Calculated properties

Compound	Space group	System	Theory	Substitutional energy [eV]
TiS<sub>2</sub>	I4<sub>1</sub>/amd	substitutional aluminum impurity at the titanium site (Al<sub>Ti</sub>), 1-in-8 replacement	DFT-LDA	2.15